Calculated properties

Calculations on hole carriers in La2 O7 Si2 in P1 with r2SCAN with spin–orbit coupling (remark: The holes are so heavy that they may hop rather than move in bands, which the calculation assumes) yield a Seebeck coefficient at 300 K (doping 1e+18 per cm³) of 722 μV/K, a Seebeck coefficient at 300 K (doping 1e+19 per cm³) of 524 μV/K, a Seebeck coefficient at 300 K (doping 1e+20 per cm³) of 326 μV/K and a Seebeck coefficient at 300 K (doping 1e+21 per cm³) of 129 μV/K.
With HSE06 with spin–orbit coupling, we obtain for electron transport in Ba1 P2 in P2_1/c a Seebeck coefficient at 300 K (doping 1e+18 per cm³) of -416 μV/K, a Seebeck coefficient at 300 K (doping 1e+19 per cm³) of -225 μV/K, a Seebeck coefficient at 300 K (doping 1e+20 per cm³) of -76 μV/K and a Seebeck coefficient at 300 K (doping 1e+21 per cm³) of -42 μV/K.